trigonal Au3PdSn6 (P3m1); PET-OMat-S (machine-learned potential); volume per atom 24.3 Å^3/atom
rhombohedral KLaS2 (R-3m), (11-20) surface plane, 4.2 Å film; r²SCAN; valence band maximum below the vacuum level 4.95 eV
tetragonal Hf3Ru4Ta (P4/mmm), neutral Ru vacancy (VRu) (14-fold site), 32-atom cell, from the pure elements; HSE (remark: doubtful: it includes the strain energy of another functional's geometry); E_f 2.03 eV
orthorhombic Mo4NbW (Cmm2), (100) surface plane, 4.7 Å film; HISS; density of electronic states g(E) within roughly 0.2 eV on either side of the Fermi level 0.775 states/eV per atom
SrPd2Ga (P63/mmc); GGA-PBEsol; second-order elastic constant C33 71.91 GPa; second-order elastic constant C44 20.48 GPa; Poisson's ratio (Hill) 0.303; aggregate compressional wave velocity V_P 3.671 km s⁻¹; S-wave velocity of the polycrystalline material 1.952 km s⁻¹; Debye temperature from elastic wave velocities 234.7 K
ZrTeSe4 (C2/m), sheet, 1 layer; TM; calculated smallest valence-to-conduction band gap at the same k-point 1.097 eV
monoclinic ClCsF2 (C2/m); r²SCAN; lattice constant a 8.559 Å; unit-cell parameter b 4.925 Å; cell length c 5.576 Å
γ-Mg2O4Si, Mg-site Pt (PtMg), 1 in 16; MS1; total magnetization of the cell 1.999 Bohr magnetons; maximum local spin moment 1.263 Bohr magnetons